Simulation summary

When the (110) surface of Cs2InCrI6 in Fm-3m (12.5 Å film) is calculated with HISS (remark: not the ground state; doubtful: the k-mesh, or the interpolation on it, may be too coarse), the electron affinity χ is 5.42 eV.